First-principles data

At the DFT-r2SCAN level, rhombohedral Ba2Mg16Al [R3m] shows a total e–ph coupling constant of 0.29, a share of the total EPC constant due to the three lowest-frequency phonon branches of 10 %, a T_c of 0.00 K, an anisotropic T_c of 0.00 K, a Sommerfeld constant γ including the electron-phonon factor (1 + λ) of 25 mJ/(K² mol of formula units) and a spin-summed Fermi-level DOS of 0.43 per eV per atom.
At the r2SCAN + SOC level, hexagonal PbTe [P63/mmc] (remark: The undoped crystal's own electrons and holes change the coefficient by 10 μV/K or more up to 10²⁰ per cm³ at 300 K, up to 10²¹ at 600 K and up to 10²¹ at 900 K, and the second set's often at heavier doping and lower temperature too. Those values hang on the overlap, and on giving electrons and holes the same relaxation time. r2SCAN can close a real gap. HSE06 gives these bands no gap) shows a Seebeck coefficient at zero doping and 300 K with 1/τ(E) ∝ DOS(E) of -74 uV/K, a Seebeck coefficient at zero doping and 600 K with 1/τ(E) ∝ DOS(E) of -54 uV/K and a Seebeck coefficient at zero doping and 900 K with 1/τ(E) ∝ DOS(E) of -44 uV/K.